Computed values

PET-OMat-S (machine-learned potential) gives tetragonal Nb$_3$Se$_{12}$I (P4/mnc) a bulk modulus of 13 GPa.

PET-MAD-S 1.6 (machine-learned potential) gives tetragonal Al$_2$InIr$_3$ (P4/mmm) (remark: without LO-TO splitting) a highest Γ-point phonon frequency of 412 cm⁻¹.

LDA predicts that hexagonal SnCo$_3$Nb$_2$(10$\bar{1}$0) (P6$_3$/mmc) (4.3 Å thick film) has a total magnetic moment per atom of 0.21 μB/atom.

SCAN+rVV10 predicts that tetragonal Bi$_3$Mg$_4$Rb$_4$As (I4mm) (remark: doubtful) has a hole effective mass m$_h$* harmonically averaged over directions of 0.442 mₑ.